First-principles data

| Formula | Space group | System | Theory | V/N [Å³/atom] |
|---|---|---|---|---|
| Pd4Ni3 | R-3m | - | MEAM (force field) | 13.4 |
| Ta3SnS6 | P63/mcm | +2% biaxial strain in the (11-20) plane | SevenNet-0 (machine-learned potential) | 22.2 |